crystal	case	theory	a_iso(¹¹B) [MHz]	b(¹¹B) (A∥ = a + 2b) [MHz]	¹¹B quadrupolar coupling constant CQ [MHz]	spin-up minus spin-down electron count in the atom's Voronoi cell [electrons]
cubic BN	Cu on B's site, charge -1, spin 1/2, about Cs symmetry, nucleus: B with 4 N at 1.51 to 1.59 Å, 2.58 Å from the atom with the most spin, mean of 2 alike, the lower in isotropic coupling's size of 2 such	DD-PBE0 on HSE06 geometries	-2.90	0.99	-0.59	0.001